Calculated properties

According to HSE06//r2SCAN+rVV10, the removal of one surface atom as GeBr4(g) on initially bare Ge(100), with buckled dimers (p(2×2)), after adsorbing 12.5 Br per nm² (1.28 nm² cell) (remark: not checked against measurements; a rebuilt layer, which a real surface needn't reach; an upper bound) has an E_removal (easiest site found, any ligands from the surface) of 0.94 eV. According to r2SCAN+rVV10, the removal of one surface atom as AlCl3(g) on hydroxylated α-Al2O3(0001), with 15.3 bridging OH per nm², after replacing 5.1 OH per nm² by Cl (1.37 nm² cell) (remark: not checked against measurements; a rebuilt layer, which a real surface needn't reach; an upper bound) has an E_removal (easiest site found, any ligands from the surface) of 2.83 eV. According to RPBE//r2SCAN+rVV10, the removal of one surface atom as CF2(g) on F-covered diamond(100) at 4.0 F atoms/nm², starting from the clean (2×1) symmetric-dimer surface (1.01 nm² supercell) (remark: not checked against measurements; an upper bound; its electronic state is in doubt; r2SCAN+rVV10's magnetism here may be an artefact) has an E_removal (easiest site found, any ligands from the surface) of 7.35 eV. At the HSE06//r2SCAN+rVV10 level, the removal of one surface atom as AlBr3(g) on initially bare AlN(10-10), after replacing 2.2 N per nm² by 3 Br each (0.93 nm² supercell) (remark: not checked against measurements; an upper bound) shows an E_removal (easiest site found, any ligands from the surface) of 4.12 eV. At the rev-vdW-DF2//r2SCAN+rVV10 level, the removal of one surface atom as MoBr4(g) on clean Mo(110) surface after uptake of 4.8 Br atoms/nm² (0.84 nm² supercell) (remark: not checked against measurements; an upper bound) shows an E_removal (easiest site found, any ligands from the surface) of 10.18 eV. According to rev-vdW-DF2//r2SCAN+rVV10, the removal of one surface atom as MoO3(g) on monolayer MoS2, after replacing 2.9 S per nm² by 2 O each (1.40 nm² cell) (remark: not checked against measurements; a rebuilt layer, which a real surface needn't reach; an upper bound; its electronic state is in doubt; this coverage is unstable against its neighbours, or a lower structure was missed) has an E_removal (easiest site found, any ligands from the surface) of 4.79 eV. According to r2SCAN+rVV10, the removal of one surface atom as H2O(g) on hydroxylated wurtzite ZnO(0001), with 5.6 bridging OH per nm², after adsorbing 5.5 HF per nm² (1.08 nm² cell) (remark: not checked against measurements; a rebuilt layer, which a real surface needn't reach; an upper bound; the polar slab has an unscreened field) has an E_removal (easiest site found, any ligands from the surface) of 1.35 eV. At the RPBE//r2SCAN+rVV10 level, the removal of one surface atom as HfF4(g) on amorphous HfO2 with 6.7 OH per nm², after adsorbing 5.0 HF per nm² (1.20 nm² cell) (remark: not checked against measurements; a rebuilt layer, which a real surface needn't reach; an upper bound; one patch of a glass that a learned potential made) shows an E_removal (easiest site found, any ligands from the surface) of 1.53 eV. At the r2SCAN+rVV10 level, the removal of one surface atom as SnF4(g) on fluorinated rutile SnO2(110), with 4.7 terminal F and 4.7 bridging F per nm², after adsorbing 3.1 HF per nm² (1.29 nm² cell) (remark: not checked against measurements; a rebuilt layer, which a real surface needn't reach; an upper bound; sensitive to the slab's thickness) shows an E_removal (easiest site found, any ligands from the surface) of 1.72 eV. At the RPBE//r2SCAN+rVV10 level, the removal of one surface atom as AlBr2(g) on clean Al(111) surface after uptake of 7.3 Br atoms/nm² (0.83 nm² supercell) (remark: not checked against measurements; a rebuilt layer, which a real surface needn't reach; an upper bound) shows an E_removal (easiest site found, any ligands from the surface) of 1.70 eV. According to r2SCAN+rVV10, the removal of one surface atom as PtCl4(g) on initially bare Pt(110), after adsorbing 13.8 Cl per nm² (0.87 nm² cell) (remark: not checked against measurements; a rebuilt layer, which a real surface needn't reach; an upper bound; its electronic state is in doubt) has an E_removal (easiest site found, any ligands from the surface) of 2.89 eV. According to HSE06//r2SCAN+rVV10, the removal of one surface atom as SiCl(g) on H-terminated Si(111) (one H per top Si atom) with 5.2 H per nm² replaced by Cl (1.15 nm² supercell) (remark: not checked against measurements; an upper bound) has an E_removal (easiest site found, any ligands from the surface) of 6.16 eV. At the rev-vdW-DF2//r2SCAN+rVV10 level, the removal of one surface atom as Ru(g) on initially unpassivated RuAl(110) with hydrogen adsorbed to an areal density of 8.0 atoms/nm² (1.00 nm² supercell) (remark: not checked against measurements; an upper bound; r2SCAN+rVV10's magnetism here may be an artefact) shows an E_removal (easiest site found, any ligands from the surface) of 7.80 eV. According to r2SCAN+rVV10, the removal of one surface atom as CuF(g) on clean Cu(110) surface after uptake of 1.4 F atoms/nm² (0.72 nm² supercell) (remark: not checked against measurements; an upper bound) has an E_removal (easiest site found, any ligands from the surface) of 4.49 eV. At the rev-vdW-DF2//r2SCAN+rVV10 level, the removal of one surface atom as W(g) on clean W(110) surface after uptake of 1.2 O atoms/nm² (0.85 nm² supercell) (remark: not checked against measurements; an upper bound) shows an E_removal (easiest site found, any ligands from the surface) of 9.94 eV. According to rev-vdW-DF2//r2SCAN+rVV10, the removal of one surface atom as InF3(g) on fluorinated bixbyite In2O3(111) with 3.4 bridging F/nm², after substituting 2 F for each of 1.7 O/nm² (1.78 nm² supercell) (remark: not checked against measurements; an upper bound) has an E_removal (easiest site found, any ligands from the surface) of 4.83 eV. According to rev-vdW-DF2//r2SCAN+rVV10, the removal of one surface atom as CO2(g) on 4H-SiC(0001), with one H on each top Si atom, after adsorbing 6.1 O per nm² (0.98 nm² supercell) (remark: not checked against measurements; a rebuilt layer, which a real surface needn't reach; an upper bound; on the hexagonally stacked one of this polytype's two terraces; this coverage is unstable against its neighbours, or a lower structure was missed) has an E_removal (easiest site found, any ligands from the surface) of 6.88 eV. According to RPBE//r2SCAN+rVV10, the removal of one surface atom as GaF3(g) on rearranged form of bare β-Ga2O3(010), after adsorbing 15.3 HF per nm² (1.37 nm² cell) (remark: not checked against measurements; a rebuilt layer, which a real surface needn't reach; an upper bound) has an E_removal (easiest site found, any ligands from the surface) of 1.11 eV. At the r2SCAN+rVV10 level, the removal of one surface atom as InF3(g) on rearranged model of OH-containing a-InGaZnO4 with HF adsorbed at an areal density of 3.4 nm⁻² (1.16 nm² supercell) (remark: not checked against measurements; a rebuilt layer, which a real surface needn't reach; an upper bound; one patch of a glass that a learned potential made) shows an E_removal (easiest site found, any ligands from the surface) of 5.02 eV. At the r2SCAN+rVV10 level, the removal of one surface atom as SiF(g) on Si0.5Ge0.5(100), with OH on each dimer's Si and H on its Ge, on alternate sides of the row, after replacing 1.6 OH per nm² by F (1.23 nm² supercell) (remark: not checked against measurements; an upper bound; one random arrangement of the alloy) shows an E_removal (easiest site found, any ligands from the surface) of 5.73 eV. According to rev-vdW-DF2//r2SCAN+rVV10, the removal of one surface atom as Co(g) on initially bare CoSi2(111), ending in a Si-Co-Si trilayer, after adsorbing 3.6 H per nm² (1.10 nm² supercell) (remark: not checked against measurements; an upper bound) has an E_removal (easiest site found, any ligands from the surface) of 6.89 eV. At the RPBE//r2SCAN+rVV10 level, the removal of one surface atom as H2O(g) on fluorinated monoclinic ZrO2(001), with 7.5 bridging F per nm², after adsorbing 1.9 HF per nm² (1.07 nm² cell) (remark: not checked against measurements; an upper bound) shows an E_removal (easiest site found, any ligands from the surface) of 0.84 eV. At the RPBE//r2SCAN+rVV10 level, the removal of one surface atom as NiCl2(g) on initially bare NiSi(010), in the setting Pnma, whose b is the shortest axis, after adsorbing 10.6 Cl per nm² (1.13 nm² cell) (remark: not checked against measurements; a rebuilt layer, which a real surface needn't reach; an upper bound; the starting surface has a lower form) shows an E_removal (easiest site found, any ligands from the surface) of 2.41 eV. According to HSE06//r2SCAN+rVV10, the removal of one surface atom as H2O(g) on HCl-adsorbed hydroxylated hexagonal La2O3(0001) (5.0 HCl nm⁻², rearranged OH termination) (1.20 nm² supercell) (remark: not checked against measurements; a rebuilt layer, which a real surface needn't reach; an upper bound) has an E_removal (easiest site found, any ligands from the surface) of 1.29 eV.